Li8Hg (space group I4/mmm) was studied in DFT (LDA), where its calculated band gap equals 0.00 eV. Within hybrid DFT (HSE06), In3BP4 (space group Imm2) ((001)-plane biaxial strain: +2.4%) (remark: doubtful) is found to have a calculated band gap of 0.40 eV.